Calculated properties

r²SCAN on r²SCAN+rVV10 geometries run on α-cristobalite SiO2(101) with 4.9 single silanols per nm², O atom (in C13H17HfO; bonded to C and Hf; accepting 2 H bonds from O) of the adsorbed product of the step O-H* + Hf(MeCp)2Me(OMe) → O-Hf(MeCp)2(OMe)* + CH4, coverage 0.61 per nm² (remark: the product may have lower forms) finished: Bader effective charge of oxygen in the ground state = -1.23 e, Bader charge on O in the core-hole state, including the charge of the hole = -0.72 e, adsorbate Bader electron gain in the core-hole state (overstates charge transfer) = 0.12
r²SCAN on r²SCAN+rVV10 geometries run on InGaZnO4 (amorphous, bare surface), O atom (bonded to H and C; donating an H bond to O) of intact adsorbed HCOOH, adsorbed at a surface density of 0.86 × 10¹⁴ per cm² (remark: one small patch, and a learned potential made the glass; at best metastable, as a reacted form is lower) finished: Bader effective charge of oxygen in the ground state = -1.23 e, Bader charge on O in the core-hole state, including the charge of the hole = -0.74 e, adsorbate Bader electron gain in the core-hole state (overstates charge transfer) = 0.18
transition-state theory on RPBE//r²SCAN+rVV10 run on H-covered Ge(110), reaction Si3H8(g) + H* → Si2H5* + SiH4(g) (exchange with a surface group; the molecule's Si atom gives one of its own H atoms to the leaving group, and takes the surface's) at a surface Ge atom, 1.36 nm² cell (remark: not checked against measurements) finished: log₁₀ of the rate of crossing the barrier from the gas, per free site, in s⁻¹, at p = 1 Torr and T = 300 °C = -16.8, log₁₀ of the rate of crossing the barrier from the gas, per free site, in s⁻¹, at p = 1 Torr and T = 400 °C = -14.1, log₁₀ of the rate of crossing the barrier from the gas, per free site, in s⁻¹, at p = 1 Torr and T = 500 °C = -12.1
rev-vdW-DF2 run on SiH3SiH2 adsorbed on silicon-terminated CoSi2(111) after deposition of 16.1 at./nm² of silicon, simulation cell of 1.12 nm² in the surface plane (remark: this method missed its lab check on clean surfaces) finished: formation energy referenced to gas-phase SiH4 and H2 = -0.78 eV
r²SCAN+rVV10 run on In-doped wurtzite AlN with In on 16.7% of cation sites, (0001) film, biaxial strain ε = +1%, one quasi-random cation arrangement in an Al40In8N48 cell (remark: this method missed its lab check) finished: square of the thickness-mode electromechanical coupling factor k_t = 7.5 %
LDA on r²SCAN+rVV10 geometries run on La dopant on the Hf site at the 180° (010) domain wall in orthorhombic Pca2_1 HfO2, tetragonal order parameter of equal sign on both sides, polar layers in registry, charge q = -1, defect at (0, 0, 0) referred to the nonpolar parent cell, 106 Å² of wall per defect, wall moves by O shifting within its tetrahedral cation cage (remark: not checked against measurements) finished: E_b of the pristine domain wall (same wall area) = 0.377 eV
r²SCAN+rVV10 run on freestanding HfO2 membrane with (111) faces and 5 cation layers, derived from the polar oIII polymorph (Pca2_1), polar along c, each face carrying 3 H2O per 45 Å² cell, with 1 H⁺ fewer on the positive face and 1 more on the negative face (remark: not checked against measurements) finished: average metal–oxygen bond distance for O bonded to 3 cations at the negatively poled surface = 2.12 Å, mean Bader charge q_B of oxygen with 3 cation neighbours at the negatively polarised face = -1.33 e, average metal–oxygen bond distance for O bonded to 4 cations at the negatively poled surface = 2.16 Å, mean Bader charge q_B of oxygen with 4 cation neighbours at the negatively polarised face = -1.34 e, average bond length of OH coordinated to 1 cation on the negatively polarized surface = 2.15 Å, average QTAIM charge of OH with 1 cation neighbor at the surface with negative polarization charge = -0.70 e
B2GP-PLYP-D3(BJ)//ωB97X-D3(BJ) run on gas-phase ion-pair formation e⁻ + MgCp(NCO) → Mg(NCO)⁺ + Cp⁻ + e⁻ (remark: not checked against measurements) finished: thermodynamic threshold (T = 0 K) = 9.59 eV
r²SCAN on r²SCAN+rVV10 geometries run on pristine NiSi(010) in the Pnma setting with b as the smallest lattice parameter, surface Ni atom (bonded to 4 Si, and to Cl of the adsorbate; 0.2 Å above the adsorbate-free surface's top heavy atom; one of 2 alike) beside intact adsorbed SiH2Cl2, adsorbed at a surface density of 0.89 × 10¹⁴ per cm² (remark: the thin slab distorts; the surface is metastable, as it has a lower form; at best metastable, as a reacted form is lower) finished: Bader effective charge of nickel in the ground state = -0.31 e, Bader charge on Ni in the core-hole state, including the charge of the hole = 0.05 e, initial-state ΔBE(Ni 2p3/2) range across like atoms (max − min) = 0.08 eV
r²SCAN molecular dynamics run on Br-Si(100)(2×1) with one Si-Br bond on each dimer atom, one impact of a neutral 50 eV Ar atom, incident along the normal, aimed at a point 0.1 Å from the highest atom, which is Br, on a line that passes 0.10 Å from Br 2.1 Å above the top and 0.70 Å from Si at the top, slab at 0 K (remark: not checked against measurements; one trajectory, not a mean) finished: kinetic energy of the scattered Ar = 8.21 eV, ratio of outgoing to incoming kinetic energy for scattered argon = 16.4 %, exit angle of the scattered Ar from the surface normal = 16 degrees, θ_scat of reflected Ar (measured from the incident direction) = 164 degrees
r²SCAN run on amorphous In-Ga-Zn oxide (In:Ga:Zn = 1:3:2), O atom (bonded to 2 Ga and 1 Zn; to 1 In, 1 Ga and 1 Zn without the defect; 3.68 Å from the defect) at interstitial H (charge -1; as a hydroxyl; nearest metals Ga at 2.4 Å, Ga at 2.4 Å, In at 2.6 Å, In at 2.6 Å and Ga at 3.0 Å) (remark: such values missed their lab check; a learned potential made the glass; it may ionize in a larger cell; metals trap two of the electrons, and in HSE06 such forms are almost never as stable as charge +1; the sign means little, as η is near 1) finished: ¹⁷O quadrupole coupling constant (C_Q) = -5.65 MHz, asymmetry η_Q of the quadrupole coupling tensor = 0.98
HSE06 run on 4H-SiC, Al on the Si site complexed with interstitial C (Al(Si)–C(i)), 4H polytype, charge 0, spin 1/2, on the quasi-cubic site of Si, about Cs symmetry, nucleus: Si with 5 C at 1.84 to 1.98 Å, 1.98 Å from the atom with the most spin (remark: the isotropic part lacks core polarization) finished: ²⁹Si HFC A_xx (principal value of smallest magnitude) = 27.6 MHz, ²⁹Si hyperfine parameter A_2 (principal values ordered by magnitude) = 31.1 MHz, ²⁹Si A-tensor eigenvalue of greatest magnitude = 34.7 MHz